Computed values

Experimentally, Ni3Sn (P63/mmc) has a formation enthalpy of -97.3 kJ/mol, or -0.252 eV/atom (298 K). DFT (PBEsol) predicts that Ni3Sn (space group P63/mmc) has a formation energy of -0.2 eV/atom.
r2SCAN meta-GGA predicts that HfVSi (space group P4/nmm) has a formation energy of -0.8 eV/atom.
r2SCAN meta-GGA gives Ca2 I1 Na1 O6 (space group No. 148) a formation energy of -1.9 eV/atom.
r²SCAN+D4 gives Zn2(TeO3)Cl2 (space group Pccn) a formation energy of -1.4 eV/atom.